According to RPA@PBEsol, AlMn₃Ti₂ (space group Cmmm) (remark: doubtful: it includes the strain energy of another functional's geometry) has a formation enthalpy of -0.3 eV/atom.
According to DFT-HSE06, In3CuAl3Ge2 (space group P-62m) has a formation enthalpy of 0.1 eV/atom.
At the TM level, Pt5Cd (space group Cmmm) shows a formation enthalpy of -0.1 eV/atom.
According to DFT-PBEsol, FeLaSe₃ (space group Pnma) (in the ferromagnetic phase) has a formation enthalpy of -1.1 eV/atom.